First-principles data

Task: estimate the r2SCAN result for an O atom (bonded to 2 In, 1 Ga and 1 Zn; 3.53 Å from the defect) at an O vacancy (charge 0; the missing O was bonded to 3 In and 1 Ga; nearest metals In at 1.6 Å, In at 2.2 Å, In at 2.5 Å, Ga at 2.6 Å and Zn at 3.4 Å) in InGaZnO4 (amorphous, low density, 4.75 g/cm³) (remark: such values missed their lab check; a learned potential made the glass).
Answer: ¹⁷O QCC (C_Q) -1.86 MHz and electric field gradient asymmetry parameter 0.60